Calculated properties

Mn3Fe2Ge3 in P63/mcm; PBEsol+DMFT; largest lasting moment of a d shell in the paramagnet 2.730 μB; largest instantaneous moment of a d shell 3.104 μB
VNbMo2O10 in P4mm; PBEsol+DMFT; largest lasting moment of a d shell in the paramagnet 0.637 μB; largest instantaneous moment of a d shell 1.594 μB
Fe6Co in R-3m; PBEsol+DMFT; largest lasting moment of a d shell in the paramagnet 1.913 μB; largest instantaneous moment of a d shell 2.403 μB
NaAgMnTe2 (sodium silver manganese telluride) in P3m1, arsenic-on-tellurium substitution (As_Te) (next to 1 Ag and 3 Mn), 1-in-12 replacement; PBEsol+DMFT (remark: not the ground state); largest lasting moment of a d shell in the paramagnet 4.803 μB; largest instantaneous moment of a d shell 4.824 μB
CaLaCo4As4 in P4/mmm, (101) surface, 11.1 Å film; PBEsol+DMFT; largest lasting moment of a d shell in the paramagnet 0.412 μB; largest instantaneous moment of a d shell 1.428 μB; mass enhancement of the quasiparticles 1.520
VPd5As (vanadium palladium arsenide) in P4/mmm, tin-on-arsenic substitution (Sn_As), 1-in-4 replacement; PBEsol+DMFT; largest lasting moment of a d shell in the paramagnet 2.283 μB; largest instantaneous moment of a d shell 2.710 μB
CrClBr2 in C2/m; PBEsol+DMFT; largest lasting moment of a d shell in the paramagnet 3.115 μB; largest instantaneous moment of a d shell 3.287 μB
Zr2TaMoC4 (zirconium tantalum molybdenum carbide) in P2/m; PBEsol+DMFT; largest lasting moment of a d shell in the paramagnet 0.131 μB; largest instantaneous moment of a d shell 1.744 μB; mass enhancement of the quasiparticles 1.058